First-principles data

Calculations on a F interstitial defect paired with a F interstitial defect in diamond cubic Si (0 charge state, C_2h symmetry) with DFT (r2SCAN) (remark: further local modes may be missing) yield a fluorine–silicon bond length (2nd smallest at the defect) from a single-k-point calculation on a 64-site supercell of 1.754 angstrom, a length of the shortest F–Si bond at the defect center in a supercell of 64 lattice sites with single-k-point sampling of 1.754 angstrom and a total spin magnetic moment of 0 μ_B.